Calculated properties

[RPBE-D3//r2SCAN+rVV10] Sn(NMe2)4 adsorbed on a free monolayer of WS2, coverage 0.72 per nm², intact (remark: not checked against measurements): adsorption energy, negative when adsorption is favourable = -0.84 eV